Computed values

crystal; symmetry; system; theory; remark; result
NiCoCr4S8; F-43m; (1 0 0) surface plane, Ni termination above Cr2S4, from the bulk band edges; HSE; -; VBM depth below vacuum 6.2 eV
ordered In0.75Ga0.25P; P-43m; tin incorporated on the indium sublattice (Sn_In); r²SCAN with HSE06 band edges; -; "(+1/0) charge transition level above the VBM 1.56 eV; (+1/0) charge transition level below the CBM 0.01 eV"
Cu2B2SeS3; C2; S on Se's site, in the growth that favours it most; r²SCAN with HSE06 band edges; Its formation energy is below zero at every Fermi level, so either the crystal takes up this defect in bulk, or a competing phase that would limit it isn't listed; "defect formation energy ΔHD,q (q = 0, EF = EV) -0.11 eV; defect formation energy ΔHD,q (q = -1, EF = EV) 2.93 eV; defect formation energy ΔHD,q (q = -2, EF = EV) 5.46 eV"
thoreaulite (SnTa2O6); -; native tin interstitial (Sn_i); r²SCAN with HSE06 band edges; further charges may be stable; "number of singly occupied orbitals in the +4 charge state 0.00; number of singly occupied orbitals in the +3 charge state 1; number of singly occupied orbitals in the +2 charge state 0.00"